We ran PBEsol on the band of the torsion of CH3 bonded to N (mixed with the skeletal bend at Hf bonded to three N and O; rock of CH3 bonded to N; 2 modes per cell) at the reacting site after the step Zn-O-H* + Hf(NMe2)4 → Zn-O-Hf(NMe2)3* + HNMe2 (earlier: ZnMe2 binds at O-H and loses Me as CH4, then H2O replaces the grafted group's Me with OH, releasing CH4) on α-cristobalite SiO2(101) surface with 4.9 single silanol groups per nm² (1.6 nm² cell) (remark: such values missed their lab check in r2SCAN+rVV10; the product may have lower forms) and found that its ω_harm (intensity-weighted mean) is 299 1/cm.
We ran PBEsol on the band of the bend of OH bonded to two Al (the highest in wavenumber of 3 such; one mode per cell) at the reacting site after the step O-H* + O-MoF5* → (O)2MoF4* + HF (earlier: MoF6 binds at O-H and loses F as HF) on OH-terminated α-Al2O3(0001) with 15.3 bridging OH nm⁻² (1.4 nm² cell) (remark: such values missed their lab check in r2SCAN+rVV10; the product may have lower forms) and found that its band position (harmonic approximation) is 1063 1/cm.
We ran r2SCAN+rVV10 on the band of the Si-Si stretch of SiH bonded to two Cl and Si (mixed with the symmetric Si-Cl stretch of Cl bonded to Si; motion of the slab's own bonds; one mode per cell) at the reacting site after the step SiH2Cl2(g) → SiHCl2* + H* (at the two atoms of one dimer (bare Si and bare Si)) on silicon (001) (clean, 2x1 reconstruction) (2.4 nm² cell) (remark: the product may have lower forms) and found that its band position (harmonic approximation) is 450 1/cm.
We ran PBEsol on the band of the C-H stretch of CH2 bonded to C and Ru (the lower in wavenumber of 2 such; one mode per cell) at the reacting site after the step Pt(MeCp)Me3 → C9H15Pt* + H* (Pt(MeCp)Me3 dissociates at a C-H bond of the ring's methyl) on Ru(0001), with a quarter layer of O in hcp hollows (2×2) (1.0 nm² cell) (remark: such values missed their lab check in r2SCAN+rVV10; the product may have lower forms) and found that its band position (harmonic approximation) is 2868 1/cm.
We ran rev-vdW-DF2 on the band of the C-C stretch of CH3 bonded to C (mixed with the antisymmetric Si-N stretch of NH bonded to two Si; the higher in wavenumber of 2 such; one mode per cell) at the reacting site after the step Ru(dmbd)(CO)3 → Ru(dmbd)(CO)2* + CO (dmbd = 2,3-dimethylbutadiene) on β-Si3N4(0001) surface terminated with 6.0 NH2 and 6.0 NH per nm² (1.5 nm² cell) (remark: such values missed their lab check in r2SCAN+rVV10; the product may have lower forms) and found that its band position (harmonic approximation) is 902 1/cm.
We ran r²SCAN on the N–Ti complex (N_O–Ti_Hf) in ferroelectric orthorhombic HfO2 (charge +3, at a 3-fold site of O, C1 symmetry, local vibrational mode: the only one) (remark: its lab check passed, but had no case like this; the structure may be metastable in r2SCAN) and found that its harmonic wavenumber ν̃ is 941 1/cm and its harmonic wavenumber after ¹⁴N → ¹⁵N isotopic substitution at the defect N atom is 922 1/cm.
When the Si–vacancy complex (Si_Ga–V_Ga) in wurtzite GaN in P6_3mc, hexagonal (charge 0, C1 symmetry, local vibrational mode: the 2nd highest of 7, mostly of atoms other than the defect's Si) is calculated with HSE06 at r2SCAN's lattice (remark: the ground state's spin is unsure; may lie within the host's longitudinal optical band), the harmonic wavenumber ν̃ is 767 1/cm.
When C on O's site next to W on Hf's site in HfZrO4 in Pc (polar orthorhombic phase, Hf and Zr in alternate (001) planes, charge -2, at a 4-fold site of O, C1 symmetry, local vibrational mode: the only one, mainly a stretch of W-C) is calculated with HSE06 at r2SCAN's lattice (remark: its lab check passed, but had no case like this), the harmonic wavenumber ν̃ is 953 1/cm.
We ran r2SCAN+rVV10 on the band of the O-H stretch of OH bonded to Si (3 modes per cell) at the reacting site before the step O-H* + MoO2Cl2 → O-MoO2Cl* + HCl on Si0.5Ge0.5(100) decorated with OH on each dimer's Si atom and H on its Ge atom, zigzag along the row (1.2 nm² cell) (remark: one random arrangement of the alloy) and found that its ω_harm (intensity-weighted mean) is 3800 1/cm, its anharmonic wavenumber estimated from a Morse potential is 3611 1/cm and its harmonic frequency with H replaced by D is 2767 1/cm.
We ran RPBE at r2SCAN's lattice on Si on C's site next to Si on C's site in 4H-SiC in P63mc (4H polytype, charge 0, Cs symmetry, local vibrational mode: the highest of 5, in a phonon gap) (remark: its lab check passed, but had no case like this) and found that its harmonic wavenumber ν̃ is 677 1/cm.
We ran PBEsol on the N–N complex (N_S–N_S) in molybdenite (MoS2) in P6_3/mmc, hexagonal (2H polytype, at the measured lattice, charge 0, D3h symmetry, local vibrational mode: the highest of 4, mainly a stretch of N-N) (remark: the structure may be metastable in r2SCAN) and found that its harmonic wavenumber ν̃ is 789 1/cm.
When the band of the bend of SH bonded to three Zn (the lower in wavenumber of 2 such; one mode per cell) at the reacting site after the step S-H* + HfCl4 → S-HfCl3* + HCl on H2S/zb-ZnS(110) (one molecule per top-layer Zn, 1/3 dissociated into SH and H) (1.2 nm² cell) is calculated with r2SCAN+rVV10 (remark: the product may have lower forms; less sure, as it couples to atoms that were held), the band position (harmonic approximation) is 604 1/cm and the harmonic frequency with H replaced by D is 442 1/cm.